First-principles data

At the LDA level, CuPtSb in F-43m shows a volume per atom of 18.2 Å³ per atom. According to HISS, ordered LaAl1.5Ga0.5 in Pmm2 (using the La2Al3Si cell parameters) (remark: doubtful) has an electronic DOS in a window of about ±0.2 eV centered on the Fermi energy of 0.451 states/eV per atom.